DFT results

Task: estimate the HSE06 result for In on the Sn site in Sn2WMo2S10 (P1) (1 in every 4 substituted).
Answer: calculated maximum bandgap in the neighbourhood of the Fermi energy 0.596 eV and calculated occupied-unoccupied gap 0.000 eV

Q: What does LDA give for Bi on the Te site in ordered GeS0.5Te0.5 (R3m) (14.3% Bi-doped)?
A: The calculated maximum bandgap in the neighbourhood of the Fermi energy is 0.343 eV and the calculated occupied-unoccupied gap is 0.000 eV.

Task: estimate the r2SCAN result for Cd2Zn5S5Se2 (R3m).
Answer: calculated maximum bandgap in the neighbourhood of the Fermi energy 1.822 eV and calculated occupied-unoccupied gap 1.822 eV

Q: What does HSE06 give for alpha-manganese molybdate (C2/m) (remark: not the ground state)?
A: The calculated maximum bandgap in the neighbourhood of the Fermi energy is 3.075 eV, the calculated occupied-unoccupied gap is 3.075 eV and the maximum site-projected spin moment is 4.555 μ_B.